Computed values

H-decorated asymmetric Σ75 (3 4̄ 0)/(2 1̄1 10) GB (52.2°) in fcc Ir, lowest-energy configuration found, 3.61 solute atoms/nm² by DFT (PBEsol) (remark: not checked against measurements) -> E_seg relative to the most stable site in bulk Ir, averaged per solute atom (negative if bound) -0.84 eV